DFT results

Formula & Space group & Theory & Result \\
\hline
rhombohedral Cr2 Mn1 O6 Sn1 & R3, #146 & AM05 & net moment 0.10 μB/atom \\
rhombohedral Cd1 Hf1 O3 & R3c, #161 & HSE06 hybrid DFT & energy of formation -2.59 eV/atom \\